DFT results

Calculations on a two-dimensional structure of Ga6Te3SeS2 with r2SCAN+rVV10 (remark: doubtful: it includes the strain energy of another functional's geometry) yield an energy of mixing from Ga2TeSe and Ga2TeS as such sheets of -1.685 meV/atom.
Calculations on a two-dimensional structure of Ga6Te3Se2S with r²SCAN (remark: doubtful: the cell and its end members may not have kept one structure) yield an energy of mixing from Ga2TeSe and Ga2TeS as such sheets of -1.843 meV/atom.